First-principles data

r²SCAN shifted to the HSE06 gap run on Ag₃RbSeS (space group C2/m, monoclinic) finished: refractive index at long wavelengths = 2.65, electronic permittivity = 7.03, refractive index at 589 nm = 2.77, birefringence at long wavelengths = 0.143, birefringence at 589 nm = 0.147, onset of direct absorption at 1 per μm = 0.97 eV
r²SCAN shifted to the HSE06 gap+SOC run on BiBa₄Te₂Br (space group I4/mmm, tetragonal) finished: refractive index at long wavelengths = 2.64, electronic permittivity = 6.95, refractive index at 589 nm = 2.74, birefringence at long wavelengths = 0.120, birefringence at 589 nm = 0.101, onset of direct absorption at 1 per μm = 0.79 eV
r²SCAN+rVV10 shifted to the HSE06 gap run on ordered ScBr₀.₅Cl₁.₅ (space group C2/m, monoclinic) finished: refractive index at long wavelengths = 2.79, electronic permittivity = 7.80, refractive index at 589 nm = 1.46, birefringence at long wavelengths = 1.438, birefringence at 589 nm = 0.915, onset of direct absorption at 1 per μm = 0.89 eV
r²SCAN+rVV10 shifted to the HSE06 gap run on ordered In₀.₅Al₀.₅S (space group C2/m, monoclinic) finished: refractive index at long wavelengths = 2.74, electronic permittivity = 7.53, refractive index at 589 nm = 2.96, birefringence at long wavelengths = 0.502, birefringence at 589 nm = 0.527, onset of direct absorption at 1 per μm = 1.55 eV
r²SCAN+U shifted to the HSE06 gap run on Mg₂MnO₄ (magnesium manganese oxide) (space group Cmmm, orthorhombic) finished: refractive index at long wavelengths = 2.02, electronic permittivity = 4.07, refractive index at 589 nm = 2.09, birefringence at long wavelengths = 0.206, birefringence at 589 nm = 0.240, Abbe number = 19
r²SCAN shifted to the HSE06 gap run on RbPuS₂O₈ (space group P2/c, monoclinic) finished: refractive index at long wavelengths = 1.60, electronic permittivity = 2.54, refractive index at 589 nm = 1.61, birefringence at long wavelengths = 0.033, birefringence at 589 nm = 0.036, Abbe number = 74
r²SCAN shifted to the HSE06 gap run on Bi₂SiO₅ (space group C2/c, monoclinic) finished: refractive index at long wavelengths = 2.11, electronic permittivity = 4.46, refractive index at 589 nm = 2.18, birefringence at long wavelengths = 0.047, birefringence at 589 nm = 0.050, Abbe number = 24
r²SCAN+rVV10 shifted to the HSE06 gap run on Na₂SO₄·8H₂O (space group P-1, triclinic) finished: refractive index at long wavelengths = 1.47, electronic permittivity = 2.17, refractive index at 589 nm = 1.48, birefringence at long wavelengths = 0.010, birefringence at 589 nm = 0.010, Abbe number = 87
r²SCAN+rVV10 shifted to the HSE06 gap run on ZrBa₂OSe₃ (space group Immm, orthorhombic) finished: refractive index at long wavelengths = 2.48, electronic permittivity = 6.15, refractive index at 589 nm = 2.78, birefringence at long wavelengths = 0.220, birefringence at 589 nm = 0.481, onset of direct absorption at 1 per μm = 2.14 eV
r²SCAN+rVV10 shifted to the HSE06 gap run on HgI₂O₆ (space group P2₁, monoclinic) finished: refractive index at long wavelengths = 2.10, electronic permittivity = 4.42, refractive index at 589 nm = 2.17, birefringence at long wavelengths = 0.067, birefringence at 589 nm = 0.076, Abbe number = 23
r²SCAN+rVV10 shifted to the HSE06 gap run on RaIn₂Te₄ (radium indium telluride) (space group I422, tetragonal) finished: refractive index at long wavelengths = 2.70, electronic permittivity = 7.27, refractive index at 589 nm = 3.08, birefringence at long wavelengths = 0.260, birefringence at 589 nm = 0.369, onset of direct absorption at 1 per μm = 2.45 eV
r²SCAN shifted to the HSE06 gap run on ScSeS (space group P-1, triclinic) finished: refractive index at long wavelengths = 2.97, electronic permittivity = 8.82, refractive index at 589 nm = 3.93, birefringence at long wavelengths = 0.647, birefringence at 589 nm = 2.227, onset of direct absorption at 1 per μm = 1.99 eV
r²SCAN+U shifted to the HSE06 gap run on GdMoO₄ (gadolinium molybdenum oxide) (space group I4₁/amd, tetragonal) finished: refractive index at long wavelengths = 2.10, electronic permittivity = 4.40, refractive index at 589 nm = 2.18, birefringence at long wavelengths = 0.178, birefringence at 589 nm = 0.179, onset of direct absorption at 1 per μm = 2.84 eV
r²SCAN+rVV10 shifted to the HSE06 gap run on C₁₄H₁₀N₄ (space group P-1, triclinic) finished: refractive index at long wavelengths = 1.89, electronic permittivity = 3.58, refractive index at 589 nm = 1.97, birefringence at long wavelengths = 0.579, birefringence at 589 nm = 0.688, Abbe number = 15
r²SCAN shifted to the HSE06 gap run on Cu2ZrSe3 (space group C2/m) finished: refractive index at long wavelengths = 3.12, electronic permittivity = 9.75, refractive index at 589 nm = 3.63, birefringence at long wavelengths = 0.144, birefringence at 589 nm = 0.358, onset of direct absorption at 1 per μm = 1.40 eV
r²SCAN shifted to the HSE06 gap run on Rb4BeO3 (space group P-1) finished: refractive index at long wavelengths = 1.71, electronic permittivity = 2.92, refractive index at 589 nm = 1.75, birefringence at long wavelengths = 0.032, birefringence at 589 nm = 0.042, Abbe number = 25
r²SCAN+U shifted to the HSE06 gap run on NaCeP4O12 (space group P21/c) finished: refractive index at long wavelengths = 1.55, electronic permittivity = 2.41, refractive index at 589 nm = 1.56, birefringence at long wavelengths = 0.030, birefringence at 589 nm = 0.031, Abbe number = 96
r²SCAN+U shifted to the HSE06 gap run on Ca2AlMoO6 (space group P21/c) finished: refractive index at long wavelengths = 2.24, electronic permittivity = 5.03, refractive index at 589 nm = 2.02, birefringence at long wavelengths = 0.039, birefringence at 589 nm = 0.107, onset of direct absorption at 1 per μm = 1.74 eV
r²SCAN shifted to the HSE06 gap+SOC run on CaBi₂O₉P₂ (space group Pnma, orthorhombic) finished: refractive index at long wavelengths = 1.96, electronic permittivity = 3.84, refractive index at 589 nm = 2.02, birefringence at long wavelengths = 0.103, birefringence at 589 nm = 0.111, Abbe number = 20
r²SCAN shifted to the HSE06 gap run on Lu₂O₆S (space group C2/c, monoclinic) finished: refractive index at long wavelengths = 1.88, electronic permittivity = 3.52, refractive index at 589 nm = 1.90, birefringence at long wavelengths = 0.049, birefringence at 589 nm = 0.052, Abbe number = 65
r²SCAN shifted to the HSE06 gap run on Ba₂CeTcO₆ (barium cerium technetium oxide) (space group Fm-3m, cubic) finished: refractive index at long wavelengths = 2.28, electronic permittivity = 5.19, refractive index at 589 nm = 2.43, onset of direct absorption at 1 per μm = 2.71 eV, theoretical onset above band gap = 0.36 eV, onset of direct absorption at 10 per μm = 3.07 eV
r²SCAN+rVV10 shifted to the HSE06 gap run on C₂H₆N₈O₃ (space group P-1, triclinic) finished: refractive index at long wavelengths = 1.78, electronic permittivity = 3.16, refractive index at 589 nm = 1.86, birefringence at long wavelengths = 0.530, birefringence at 589 nm = 0.655, Abbe number = 9.9
r²SCAN shifted to the HSE06 gap run on CdK₂P₂O₇ (space group C2/c, monoclinic) finished: refractive index at long wavelengths = 1.62, electronic permittivity = 2.61, refractive index at 589 nm = 1.63, birefringence at long wavelengths = 0.018, birefringence at 589 nm = 0.019, Abbe number = 74
r²SCAN+U shifted to the HSE06 gap run on CaFe₃F₉ (calcium iron fluoride) (space group P2₁/m, monoclinic) finished: refractive index at long wavelengths = 1.56, electronic permittivity = 2.43, refractive index at 589 nm = 1.58, birefringence at long wavelengths = 0.045, birefringence at 589 nm = 0.059, onset of direct absorption at 1 per μm = 3.63 eV